Crystal  Space group  System  Method  Remark  Result
gas-phase dissociative ionization e⁻ + P(iPr)3 → P(iPr)2⁺ + iPr + 2 e⁻  -  -  ωB97M-V//ωB97X-D3(BJ)  not checked against measurements  thermochemical threshold at 0 K 9.83 eV
low quartz SiO₂(0001) with 9.7 F per square nanometre plus 1.4 adsorbed HF per square nanometre  -  reaction HF(g) → HF(surface, split or whole), 1.44 nm² cell  r2SCAN+rVV10  not checked against measurements; a rebuilt layer, which a real surface needn't reach  mean reaction energy between zero coverage and this coverage -0.56 eV; mean energy change of the reaction on going from 0.7 nm⁻² to this coverage -0.61 eV
adsorbate-free AlAs(110)  -  reaction Si2H6(g) → SiH3* + SiH3* (dissociative adsorption; SiH3 goes to the Al atom and SiH3 to the As atom) at two bonded surface atoms (bare Al and bare As), 1.36 nm² cell  HSE06-D3(BJ)//r2SCAN+rVV10  not checked against measurements  ΔE_ads of the pre-reaction complex (negative when bound) -1.00 eV; reaction energy relative to the separated reactants -1.27 eV
amorphous InZnO_x (In/Zn = 1/1)  -  9 non-hydroxyl O atoms (those within 4 Å of the defect) at interstitial H (charge +1; as a hydroxyl; nearest metals Zn at 2.5 Å, Zn at 2.5 Å, In at 2.6 Å, Zn at 2.9 Å and Zn at 2.9 Å)  DFT-r2SCAN  not checked against measurements; a learned potential made the glass; without the cell's charged background, about 0.2 eV higher per unit of positive charge  average initial-state O 1s core-level binding energy shift relative to the same atoms in the defect-free structure 0.13 eV
CH₃CH(CH₃)OH(ads) → CH₃CH(CH₃)O(ads) + H(ads) on MeCp-covered Ru(0001) (1.9 MeCp/nm²)  -  1.59 nm² cell  harmonic transition-state theory on r2SCAN+rVV10//rev-vdW-DF2  the same calculation in rev-vdW-DF2 missed its lab check on clean surfaces' barriers; may be too fast, as any rise to the separated fragments isn't counted  log10 of the forward rate constant in s⁻¹ at 200 °C 8.2; log10 of the forward rate constant in s⁻¹ at 300 °C 9.0; log10 of the forward rate constant in s⁻¹ at 400 °C 9.6
bare MgO(100)  -  ordered monolayer of the thiol C6H6S (R-SH → RS* + H*, R = phenyl, H* on a surface anion), 3.79 molecules per nm², 2 per cell  rev-vdW-DF2  this kind of calculation missed its lab check; protons moved, so the layer isn't quite the equation's product  monolayer thickness (top atom of the uncoated surface to top atom of the molecules, excluding H) 6.0 Å
amorphous multicomponent oxide with In, Ga and Zn cations in a mole ratio of 2:3:1  -  14 O atoms (those within 4 Å of the defect) at an O vacancy holding two H (charge 0; as two H on metals; the missing O was bonded to 1 In, 2 Ga and 1 Zn; nearest metals Ga at 2.0 Å, Ga at 2.2 Å, In at 2.3 Å, Zn at 2.8 Å and Ga at 3.4 Å)  DFT-r2SCAN  not checked against measurements; a learned potential made the glass  average initial-state O 1s core-level binding energy shift relative to the same atoms in the defect-free structure -0.01 eV
wurtzite CdS  P63mc  Ca on Cd's site  r2SCAN+rVV10 with HSE06 band edges  -  only thermodynamically stable charge state 0.00 e
alpha-titanium  No. 194  He hopping between interstitial positions, path: the lowest for long-range travel  RPBE  -  activation barrier for hopping 0.31 eV
rutile TiO2  P42/mnm  Al on Ti's site next to F on O's site, charge -1, spin 1/2, about C1 symmetry, nucleus: Ti with 6 O at 1.92 to 2.00 Å, 3.57 Å from the atom with the most spin, mean of 2 alike  DFT-HSE06  hardly checked against measurements for such a metal; much of the isotropic part may be the PAW potential's error; the orbital term is left out, and may be large  isotropic part of the ⁴⁷Ti hyperfine tensor -2.48 MHz
amorphous In-Ga-Zn oxide (In:Ga:Zn = 5:1:6)  -  Zn atom (bonded to 4 O at 1.94 to 2.07 Å), defect-free, quenched sample 7  HSE06 on r2SCAN geometries  such values missed their lab check; a learned potential made the glass  zinc-67 quadrupolar coupling C_Q 27.3 MHz
Rh(EtCp)(CO)2 adsorbed on Rh(111) precovered with 7.6 CO per nm²  -  1.57 nm² cell  rev-vdW-DF2  this method missed its lab check on clean surfaces; it may split as it lands  shift in adsorption energy vs. the clean surface (positive if weaker) 0.43 eV
GaS 4-layer slab, AbbA/BccB/CbbC/AccA stacking  -  sites lettered from the bottom, anions in capitals  HSE06 on r2SCAN+rVV10 geometries  not checked against measurements  average electrostatic potential at the atoms of layer 2 relative to those of layer 1 (layers numbered from the bottom) 0.2 mV; average electrostatic potential at the atoms of layer 3 relative to those of layer 2 (layers numbered from the bottom) 0.0 mV; average electrostatic potential at the atoms of layer 4 relative to those of layer 3 (layers numbered from the bottom) -0.2 mV
Ga₂O₃ with an amorphous structure  -  O atom (bonded to 3 Ga; 2.72 Å from the defect) at an O vacancy holding one H (charge +1; as H on metal; the missing O was bonded to 3 Ga; nearest metals Ga at 1.7 Å, Ga at 1.9 Å, Ga at 2.3 Å, Ga at 3.0 Å and Ga at 3.7 Å)  DFT-r2SCAN  such values missed their lab check; a learned potential made the glass  ¹⁷O quadrupolar coupling constant C_Q 4.72 MHz; quadrupolar asymmetry 0.43
gas-phase protolysis Pt(CH3)3Cp + HI → Pt(CH3)2CpI + CH4  -  -  r2SCAN-D4//ωB97X-D3(BJ)  the same calculation in ωB97M-V missed its lab check on activation energies  TS enthalpy at 298 K relative to separated reactants (singlet pathway, step 2 of 2) 76.2 kJ mol⁻¹
amorphous multicomponent oxide with In, Ga and Zn cations in a mole ratio of 1:3:6  -  O atom (bonded to 1 Ga and 3 Zn; 3.42 Å from the defect) at interstitial H (charge +1; as a hydroxyl; nearest metals Zn at 2.5 Å, Zn at 2.5 Å, Zn at 2.6 Å, Ga at 3.1 Å and In at 3.6 Å)  DFT-r2SCAN  such values missed their lab check; a learned potential made the glass; includes a lasting rearrangement of the glass; the sign means little, as η is near 1  ¹⁷O quadrupolar coupling constant C_Q -2.45 MHz; quadrupolar asymmetry 0.95